DFT results

| crystal | symmetry | system | functional | remark | result |
|---|---|---|---|---|---|
| As$_2$In$_3$P | I$\bar{4}$m2 | lead replacing indium (next to 4 As), -1.5% equibiaxial strain parallel to (001), Pb doping level 16.7% | HSE06 | doubtful | total spin moment per cell 0.000 μ_B; maximum local spin moment 0.000 μ_B |
| tetragonal PbTiO3 | P4mm | Bi substituting for Ti, 12.5% Bi | PBEsol | - | total spin moment per cell 0.999 μ_B; maximum local spin moment 0.183 μ_B |
| AuCrO$_2$ | R$\bar{3}$m | neutral chromium-on-gold antisite, simulation box of 28 atoms | PBE | - | total spin moment per cell 26 μ_B; maximum local spin moment 3.776 μ_B |
| BiSbSe$_2$Te | - | neutral bismuth-on-tellurium antisite (next to 4 Bi and 2 Sb) in a sheet, simulation box of 20 atoms | LDA | - | total spin moment per cell 1 μ_B; maximum local spin moment 0.190 μ_B |
| F$_8$Na$_3$Zr | Cmcm | neutral sodium vacancy defect (site 2 of 2), simulation box of 24 atoms | PBE | doubtful | total spin moment per cell 0.333 μ_B; maximum local spin moment 0.125 μ_B |
| GeSi$_4$ | Cm | neutral silicon vacancy defect (site 7 of 8), simulation box of 30 atoms | r2SCANh | doubtful | total spin moment per cell 0.250 μ_B; maximum local spin moment 0.140 μ_B |
| O$_8$Ti$_3$Zr | P1 | neutral interstitial lithium, simulation box of 24 atoms | PBEsol+U | - | total spin moment per cell 1 μ_B; maximum local spin moment 0.309 μ_B |
| CrSiTe$_3$ (chromium silicon telluride) | R$\bar{3}$ | neutral interstitial carbon, simulation box of 30 atoms | LDA | - | total spin moment per cell 16 μ_B; maximum local spin moment 3.502 μ_B |
| beta-CrPO4 | Cmcm | Sn substituting for P, 16.7% Sn | r2SCAN | not the ground state | total spin moment per cell 17 μ_B; maximum local spin moment 2.844 μ_B |
| AsIn$_2$P | P$\bar{4}$m2 | neutral arsenic vacancy defect, simulation box of 32 atoms | revPBE+D3(BJ) | doubtful | total spin moment per cell 0.460 μ_B; maximum local spin moment 0.054 μ_B |
| MoO$_8$Pb$_2$W | I$\bar{4}$ | neutral interstitial hydrogen, simulation box of 24 atoms | PBEsol | - | total spin moment per cell 1 μ_B |
| Bi$_2$O$_2$Se (bismuth oxyselenide) | I4/mmm | phosphorus replacing selenium, 1 out of 5 | r2SCAN+D3(BJ) | doubtful | total spin moment per cell 1 μ_B |
| CdLiO$_4$P | C2 | silver replacing cadmium, doped at 1 in 5, biaxially strained by +1.6% in the (110) plane | PBEsol | - | total spin moment per cell 1 μ_B; maximum local spin moment 0.359 μ_B |
| CdAs$_2$O$_6$ (cadmium metaarsenate) | P$\bar{3}$1m | neutral arsenic vacancy defect, simulation box of 27 atoms | PBEsol | - | total spin moment per cell 5 μ_B; maximum local spin moment 0.552 μ_B |
| GaInS$_2$ | Pmn2$_1$ | neutral indium vacancy defect, simulation box of 32 atoms | PBE | doubtful | total spin moment per cell 0.000 μ_B; maximum local spin moment 0.000 μ_B |
| BiSbSeTe$_2$ | - | phosphorus replacing tellurium (site 2 of 4) in a sheet, 1 out of 8 | PBE | doubtful | total spin moment per cell 0.957 μ_B |
| LiMnO$_4$V | Cmcm | nitrogen replacing oxygen (4-fold site), doped with 4.17% nitrogen | PBEsol | not the ground state | total spin moment per cell 29 μ_B; maximum local spin moment 3.789 μ_B |
| NaS$_2$ (sodium tetrasulfide) | I$\bar{4}$2d | neutral sodium vacancy defect (6-fold site), simulation box of 24 atoms | PBEsol+D3(BJ) | doubtful: the moment doesn't fit the electron count, so bands are partly filled on this k-mesh | total spin moment per cell 0.515 μ_B; maximum local spin moment 0.048 μ_B |
| NiO$_6$Ti$_3$ | R3 | cobalt replacing titanium (site 3 of 3), 1 out of 12 | PBE | - | total spin moment per cell 5 μ_B; maximum local spin moment 2.097 μ_B |
| antiperovskite CInY$_3$ | - | neutral yttrium-on-indium antisite, simulation box of 35 atoms | LDA | doubtful: the moment doesn't fit the electron count, so bands are partly filled on this k-mesh | total spin moment per cell 3.206 μ_B; maximum local spin moment 0.962 μ_B |
| SiGe15 | P3m1 | neutral Ge vacancy (site 12 of 15), 48-atom cell | PBEsol | doubtful | total spin moment per cell 0.497 μ_B; maximum local spin moment 0.041 μ_B |
| Rb3Mn2Cl7 | I4/mmm | O substituting for Cl (site 3 of 3), 14.3% O | TPSS | - | total spin moment per cell 9 μ_B; maximum local spin moment 4.101 μ_B |
| SnC (tin carbide) | P3m1 | nitrogen replacing carbon (site 1 of 5), doped with 20% nitrogen | PBEsol | doubtful | total spin moment per cell 0.000 μ_B; maximum local spin moment 0.000 μ_B |
| alpha-aluminum oxide | - | neutral aluminum vacancy defect, simulation box of 40 atoms | PBE | - | total spin moment per cell 3 μ_B; maximum local spin moment 0.381 μ_B |